Computed values

Task: estimate the r2SCAN result for RuRh3 (#123).
Answer: mean Bader basin volume (Ru) 13.3 Å³ and mean Bader basin volume (Rh) 13.8 Å³